Calculated properties

- Si2N2O in the amorphous state, reaction Si-N + H2O → Si-OH + H-N of one molecule with one Si-N bond, for one 1.79 Å Si–N bond chosen for its low-energy transition state, attacked Si coordinated by 4 N, leaving N by 3 Si, Si–N–Si angles 93° and 156° to that bond: PBE0-D3(BJ) on r2SCAN+rVV10 geometries (remark: barely checked against measurements; a learned potential made the glass; probably about 0.2 eV too low, to judge by coupled cluster on molecules) E(TS) − E(free molecule) − E(empty glass) -0.03 eV, activation energy relative to the molecule's lowest-energy state next to the bond 0.38 eV
- clean ruthenium (0001) versus OH-terminated amorphous TiO2 (4.1 OH/nm²), initial uptake of tricarbonyl(trimethylenemethane)ruthenium after the inhibitor butanal (100 Pa; a layer with a one-molecule gap in each cell wherever it stays), precursor partial pressure 10 Pa: transition-state theory on optB88-vdW//r2SCAN+rVV10 (no better than guessing on published processes) (remark: r2SCAN+rVV10 missed its lab check on sticking probabilities; first steps on ideal surfaces, not a film's selectivity; one patch of a glass that a learned potential made; the limits are for a further step that takes 1 s or no time; this approach missed its lab check on selectivity; uptake on Ru(0001) is rough; uptake on TiO2 is rough) lower limit of the common logarithm of the Ru(0001)-to-TiO2 uptake-rate ratio at 350 °C 2.2, upper limit of the common logarithm of the uptake rate on Ru(0001) divided by that on TiO2, 350 °C 4.2
- NH2/NH-terminated a-Si3N4 (4.3 NH2 nm⁻², 4.3 NH nm⁻²), C atom (bonded to 3 H and C; one of 3 alike) of intact adsorbed GaEt3, surface coverage 0.86 nm⁻²: HSE06 ΔSCF on r2SCAN+rVV10 geometries (remark: its lab check passed, but had no case like this; one small patch, and a learned potential made the glass; the surface is metastable, as it has a lower form) C 1s XPS binding energy referred to the vacuum level of the surface before adsorption and calibrated to a single measured peak 288.65 eV
- SiH3Cl adsorbed on Si-terminated NiSi2(111) precovered with 3.3 (EtCp) per nm², 1.54 nm² surface supercell: RPBE//rev-vdW-DF2 (remark: the same calculation in rev-vdW-DF2 missed its lab check on clean surfaces; the layer has a lower arrangement that the search missed; the search may have missed a lower arrangement of the layer; the clean surface's cell may differ in width) coverage-induced change in adsorption energy from the clean surface (positive if weaker) 0.01 eV
- process e⁻ + GaH3(OH2) → GaH3⁻ + H2O (DEA, gas phase): B2GP-PLYP-D3(BJ)//ωB97X-D3(BJ) (remark: not checked against measurements) thermochemical threshold Eth(0 K) 0.24 eV
- the gas-phase reaction GeH3(nPr) → GeH2 + C3H8: transition-state theory on CCSD(T)//PBE0-D3(BJ) (remark: not checked against measurements) log10 of the HPL rate constant k∞ in s⁻¹ at 200 °C -13.0, log10 of the HPL rate constant k∞ in s⁻¹ at 300 °C -8.3, log10 of the HPL rate constant k∞ in s⁻¹ at 400 °C -5.1
- three-pulse thermal ALD process for MoSi2 with MoCl4 first, Si2Cl6 second and H2 third on Si-terminated tetragonal MoSi2(112), doses: 10 Pa for 2 s then 100 Pa for 10 s then 100 Pa for 10 s, with 5 s purges: a mean-field microkinetic model on r2SCAN+rVV10//rev-vdW-DF2 (worse than guessing on published processes) (remark: this model missed its lab check; some by-products' volatility is assumed; self-limited growth, off the film's composition) net growth per cycle of molybdenum at a deposition temperature of 400 °C 0.24 atoms/nm², net growth per cycle of silicon at a deposition temperature of 400 °C 0.10 atoms/nm²
- antipolar Pbca ZrO2 co-doped with 6.25% Al on the cation sublattice and 3.12% F on the anion sublattice, fully relaxed Zr30Al2O62F2 supercell, one special quasi-random structure: r2SCAN+rVV10 Al effective coordination number 5.8, average bond length of Al 1.956 Å, Zr effective coordination number 6.8, average bond length of Zr 2.145 Å, O effective coordination number 3.4, average bond length of O 2.131 Å
- tetragonal Sn7Ir5 (I4mm, no. 107), r2SCAN lattice parameters and atomic positions: HSE06 hybrid DFT Sharvin conductance per unit area through the (001) plane 0.161 ×10¹⁵ S/m², Sharvin conductance per unit area through the (100) plane 0.250 ×10¹⁵ S/m², Sharvin conductance per unit area through the (110) plane 0.252 ×10¹⁵ S/m², Sharvin conductance per unit area through the (101) plane 0.203 ×10¹⁵ S/m², Sharvin conductance per unit area through the (111) plane 0.218 ×10¹⁵ S/m²
- gas-phase dissociative electron attachment e⁻ + GaH2(SMe) → GaH(SMe) + H⁻: r2SCAN-D4//ωB97X-D3(BJ) (remark: not checked against measurements) thermochemical threshold Eth(0 K) 2.58 eV
- α-cristobalite SiO2(101) slab with single (Q3) silanols at a coverage of 4.9 nm⁻², C atom (in C8H21HfN2; bonded to 2 H, N and C; C-N 1.45 Å, C-C 1.53 Å) of the adsorbed product of the step O-Hf(NEt2)3* → O-HfH(NEt2)2* + EtN=CHMe (earlier: Hf(NEt2)4 binds at O-H and loses NEt2 as HNEt2), surface coverage 0.61 nm⁻²: r2SCAN ΔSCF on r2SCAN+rVV10 geometries (remark: not checked against measurements; the product may have lower forms) core-level C 1s binding-energy shift (relative to C bonded to 2 H, N and C in gaseous Hf(NEt2)4) 0.61 eV, initial-state part of the C 1s shift (relative to C bonded to 2 H, N and C in gaseous Hf(NEt2)4) 1.00 eV, final-state (screening) part of the C 1s shift (relative to C bonded to 2 H, N and C in gaseous Hf(NEt2)4) -0.39 eV
- CClBr + H⁻ channel of DEA to gaseous CHClBr: CCSD(T)//ωB97X-D3(BJ) (remark: not checked against measurements) thermochemical threshold Eth(0 K) 2.91 eV
- gaseous CuCl(py), name: chloro(pyridine)copper: ωB97M-V//ωB97X-D3(BJ) C 2p contribution to the orbital occupied by the extra electron at the optimized anion geometry 69 %, N 2p contribution to the orbital occupied by the extra electron at the optimized anion geometry 26 %, RMS radius of the excess-electron orbital in the relaxed anion 2.0 Å
- gaseous Se(SiMe3)F⁺, doublet, cation of: fluoro(trimethylsilyl)selenium: ωB97X-D3(BJ) zero-point vibrational energy 3.114 eV
- the reaction CCCC* → CCC* + C* on Al-terminated Al3Ta(110): harmonic transition-state theory on optB88-vdW//rev-vdW-DF2 (remark: the same calculation in rev-vdW-DF2 missed its lab check on barriers) log10(k1/s⁻¹), forward step, T = 200 °C -2.2, log10(k1/s⁻¹), forward step, T = 300 °C 0.6, log10(k1/s⁻¹), forward step, T = 400 °C 2.6, log10 of the reverse rate constant in s⁻¹ at 300 °C, per site at unit coverages -4.9
- GeO2 model cluster Ge(OH)F2-OGe(OH)3 at the second intermediate of its germanium–oxygen bond cleavage by H3PO4 in aqueous medium, 3 further explicit waters, etchant at 1 mol/L, associative path; at this point: adduct: ωB97M-V/SMD//B3LYP-D4 Wiberg bond order (WBO) of the germanium–oxygen bond to the leaving group 0.62, net atomic charge of the germanium centre from intrinsic atomic orbitals 1.78 e, IAO partial charge of the leaving oxygen atom -0.94 e